With r2SCAN, we obtain for monoclinic Sr2SnO(PO4)2 (space group C2/c) (300 K) a phonon frequency below which 50% of the heat is carried for a grain size of 100 nm of 81 cm^-1 and a phonon frequency below which 90% of the heat is carried for a grain size of 100 nm of 320 cm^-1. Calculations on monoclinic Ag2NiMnO4 (space group P2/m) (600 K) with r2SCAN+U yield a phonon frequency below which 50% of the heat is carried for a grain size of 100 nm of 133 cm^-1 and a phonon frequency below which 90% of the heat is carried for a grain size of 100 nm of 302 cm^-1. With r2SCAN+U, we obtain for tetragonal NiCoGaO4 (space group P4_122) (300 K) a phonon frequency below which 50% of the heat is carried for a grain size of 100 nm of 117 cm^-1 and a phonon frequency below which 90% of the heat is carried for a grain size of 100 nm of 223 cm^-1. With r2SCAN, we obtain for monoclinic NdEr3S6 (space group P2_1/m) (300 K) a phonon frequency below which 50% of the heat is carried for a grain size of 100 nm of 58 cm^-1 and a phonon frequency below which 90% of the heat is carried for a grain size of 100 nm of 114 cm^-1. With r2SCAN, we obtain for hexagonal La3ZnAlS7 (space group P6_3) (300 K) a phonon frequency below which 50% of the heat is carried for a grain size of 100 nm of 45 cm^-1 and a phonon frequency below which 90% of the heat is carried for a grain size of 100 nm of 118 cm^-1. Calculations on rhombohedral indium(II) sulfide (space group R3m) (300 K) with r2SCAN+rVV10 yield a phonon frequency below which 50% of the heat is carried for a grain size of 100 nm of 62 cm^-1 and a phonon frequency below which 90% of the heat is carried for a grain size of 100 nm of 99 cm^-1. With r2SCAN, we obtain for triclinic Ag2NiGeS4 (space group P1) (300 K) a phonon frequency below which 50% of the heat is carried for a grain size of 100 nm of 33 cm^-1 and a phonon frequency below which 90% of the heat is carried for a grain size of 100 nm of 120 cm^-1. With r2SCAN, we obtain for alpha-Zn3(PO4)2 (space group C2/c) (at 600 K) a phonon frequency below which 50% of the heat is carried for a grain size of 100 nm of 52 cm^-1 and a phonon frequency below which 90% of the heat is carried for a grain size of 100 nm of 194 cm^-1. Calculations on cubic ZnIr2S4 (space group Fd-3m) (300 K) with r2SCAN yield a phonon frequency below which 50% of the heat is carried for a grain size of 100 nm of 75 cm^-1 and a phonon frequency below which 90% of the heat is carried for a grain size of 100 nm of 152 cm^-1. With r2SCAN, we obtain for monoclinic FeRuP4 (space group P2/m) (600 K) a phonon frequency below which 50% of the heat is carried for a grain size of 100 nm of 181 cm^-1 and a phonon frequency below which 90% of the heat is carried for a grain size of 100 nm of 315 cm^-1. Calculations on monoclinic Sr3Ga2N4 (space group C2/c) (600 K) with r2SCAN yield a phonon frequency below which 50% of the heat is carried for a grain size of 100 nm of 61 cm^-1 and a phonon frequency below which 90% of the heat is carried for a grain size of 100 nm of 201 cm^-1. Calculations on Ag2Ga2Te3S (space group C2) (at 300 K) with r2SCAN+rVV10 yield a phonon frequency below which 50% of the heat is carried for a grain size of 100 nm of 35 cm^-1 and a phonon frequency below which 90% of the heat is carried for a grain size of 100 nm of 90 cm^-1.